Formula, Case, Theory, Remark, Result
twin boundary on (310) in MnP-type NiSi, -, RPBE, not checked against measurements, "work of separation, W_sep 2.71 J/m^2"
substitutional Mg atom in the topmost atomic layer of the stepped Ir(211) surface, -, rev-vdW-DF2, -, vertical position of Mg above the clean surface's outermost atoms 0.31 Å; off-site relaxation distance of magnesium 0.32 Å; distance from the magnesium atom to its nearest iridium neighbor 2.83 Å; Bader net atomic charge Q(Mg) 1.43 e; maximum displacement of the host atoms 0.09 Å
formation of Ta(SiH2CH3)(CH3)2Cl2 from Ta(CH3)3Cl2 and SiH2 via gas-phase insertion, -, ωB97X-D3(BJ), -, Hirshfeld atomic charge q(Ta) in the product 0.57 e; Hirshfeld atomic charge q(Si) in the product 0.15 e
SiH2(NHtBu)2 adsorbed on β-Si3N4(0001) with 6.0 OH and 6.0 NH per nm², "adsorbed without dissociation, 0.67/nm²", rev-vdW-DF2//r²SCAN+rVV10, "not checked against measurements; the surface is metastable, as it has a lower form", adsorption energy (negative if bound) -0.82 eV
nitrogen substituting for oxygen in amorphous indium gallium oxide with In:Ga = 2:1, "parent site O, CN = 3: Ga 1.90 Å, In 2.03 Å, In 2.18 Å, Fermi level: CBM, references: ½N2, ½O2", HSE06, "a learned potential made the glass; not checked against measurements, and a related check on crystals missed; a single hole may be bound too weakly; one site in one model", charged-state formation energy (q = 0) 4.73 eV
gaseous W(vinyl)F5, name: pentafluoro(vinyl)tungsten, ωB97M-V//ωB97X-D3(BJ), -, W 5d character of the added electron's orbital in the geometry-optimised anion 64 %; F 2p character of the added electron's orbital in the geometry-optimised anion 20 %; C 2p character of the added electron's orbital in the geometry-optimised anion 11 %; residual weight of the relaxed anion's extra-electron orbital after projecting out the occupied free-atom shells 5 %; RMS orbital radius of the additional electron in the relaxed negative ion 1.6 Å
neutral aqueous hydrolysis of GeCl2(OH)–OGeH3 (a cluster mimicking GeO2) at the Ge–O bond, "3 additional explicit water molecules, pure water, associative mechanism", ωB97M-V/SMD//B3LYP-D4, this method missed its lab check, Gibbs free energy of activation ΔG‡ at 25 °C for the greatest climb from the reactants or any previously reached minimum 29.4 kJ mol⁻¹; common logarithm of the transition-state theory (TST) rate per bond per second in pure water at 25 °C 7.6
N2* → 2 N* on the Al-terminated (110) surface of Al3Ti, -, rev-vdW-DF2, this method missed its lab check, reaction barrier measured from the adsorbed reactant 0.30 eV; saddle-point energy with respect to the gaseous reactant -0.43 eV
"Mo(NMe2)4 adsorbed on bare θ-TaN(0001), ending in Ta", "coverage 1.12 per nm², reacted: split into MoC6H18N3 (on Ta) and C2H6N (on Ta), 1 Mo-N bond opened", vdW-DF2, "the same calculation in r2SCAN+rVV10 missed its lab check; the surface is metastable, as it has a lower form; other products may be lower", adsorption energy of the reacted state relative to the gas-phase molecule (negative if exothermic) -3.51 eV
asymmetric 35.4° grain boundary (1 -4 1)/(-11 -4 5) (Σ27) in CsCl-type NiAl, -, r2SCAN, -, "excess volume divided by interface area, δV 0.37 Å; shortest Al-Al contact 2.53 Å; minimum Al-Ni internuclear distance 2.30 Å; shortest Ni-Ni contact 2.30 Å"
silver in fcc copper at the (111)/(-1-15)[1-10] asymmetric tilt boundary (Σ = 9), A = 1.00 nm² per solute, PBEsol, the same calculation in r2SCAN missed its lab check, solute segregation energy to the lowest-energy site from a substitutional site in bulk Cu (negative if bound) -0.43 eV
α-quartz silicon(IV) oxide, "hydrogen at an interstitial site (H_i), charge state -1", r2SCAN, such values missed their lab check; the frozen core may make Si's shifts 10 to 20% too large, "ΔE_B(Si 2p) w.r.t. perfect bulk (initial-state approx., 1 atom, 3.6 Å from defect center) -1.23 eV; ΔE_B(Si 2p) w.r.t. perfect bulk (initial-state approx., 1 atom, 4.6 Å from defect center) -1.27 eV"